Simulation summary

BaLa2MgCo (space group P4/mmm)
functional: r2SCAN meta-GGA
colour CIELAB (L*): 79
colour CIELAB (a*): 1
colour CIELAB (b*): -2
colour CIELAB (C*): 2

SrMn2C2 (space group I4/mmm)
functional: r2SCAN meta-GGA
colour CIELAB (L*): 67
colour CIELAB (a*): 3
colour CIELAB (b*): 12
colour CIELAB (C*): 12

SrLa5P6 (space group C2/m)
functional: r2SCAN+rVV10
colour CIELAB (L*): 59
colour CIELAB (a*): 0.00
colour CIELAB (b*): 1
colour CIELAB (C*): 2

La4Bi2N2Se (space group C2/m)
functional: r2SCAN+rVV10
colour CIELAB (L*): 62
colour CIELAB (a*): 1
colour CIELAB (b*): -4
colour CIELAB (C*): 4

W5Mo (space group Cmmm)
functional: r2SCAN meta-GGA
colour CIELAB (L*): 79
colour CIELAB (a*): -2
colour CIELAB (b*): 3
colour CIELAB (C*): 3

ZrNiAl3 (space group P2_1/m)
functional: r2SCAN meta-GGA
colour CIELAB (L*): 77
colour CIELAB (a*): 0.00
colour CIELAB (b*): 1
colour CIELAB (C*): 1

CuAuSb (space group F-43m)
functional: r2SCAN meta-GGA
colour CIELAB (L*): 87
colour CIELAB (a*): -7
colour CIELAB (b*): -5
colour CIELAB (C*): 9

Ir2B3 (space group P6_3/mmc)
functional: r2SCAN meta-GGA
colour CIELAB (L*): 78
colour CIELAB (a*): -1
colour CIELAB (b*): 2
colour CIELAB (C*): 3

Au6Zn5Sn (space group P2/m)
functional: r2SCAN meta-GGA
colour CIELAB (L*): 89
colour CIELAB (a*): 1
colour CIELAB (b*): 1
colour CIELAB (C*): 2

Ra2SrRuO6 (space group Fm-3m)
functional: r2SCAN meta-GGA
colour CIELAB (L*): 54
colour CIELAB (a*): 0.00
colour CIELAB (b*): -4
colour CIELAB (C*): 4

ZrNb2P (space group Cmcm)
functional: r2SCAN meta-GGA
colour CIELAB (L*): 77
colour CIELAB (a*): 0.00
colour CIELAB (b*): 1
colour CIELAB (C*): 1

Nb6OsPt (space group Pm-3)
functional: r2SCAN meta-GGA
colour CIELAB (L*): 85
colour CIELAB (a*): -1
colour CIELAB (b*): 3
colour CIELAB (C*): 3